Calculated properties

compound, case, functional, remark, net Ir growth per cycle at 400 °C [atoms/nm²]
thermal ALD of Ir on Ir(211) using Ir(EtCp)(COD) and O2, "doses: 10 Pa for 2 s then 100 Pa for 10 s, with 5 s purges, cod: 1,5-cyclooctadiene", a mean-field microkinetic model on r2SCAN+rVV10//rev-vdW-DF2 (worse than guessing on published processes), "this model missed its lab check; every site acts as a step edge in the model; the precursor already loosens a ligand as it lands; the model has no sink for the precursor's carbon, so any that stays limits growth; crowding rests on a rough rule; self-limited growth", 1.4